{"formula": "Sc4Pt2CuZn", "case": "(11-20) film, parent-cubic {110} orientation, thickness of about 9 Å, with replacement of the outermost copper by nickel", "xc": "HSE12s", "calculated Eg [eV]": 0.00}
{"formula": "(100) monoclinic NaAgF2 surface", "sg": "C2/m", "case": "10.9 Å thick film", "xc": "HSE06", "calculated Eg [eV]": 3.66}